Simulation summary

hybrid DFT (HSE06) run on ordered Pb₂MgSe₂.₅Te₀.₅ (P3̄m1, #164), biaxial ε_∥ = +1.2%, (112̄0) plane finished: CBM effective mass = 0.26 m0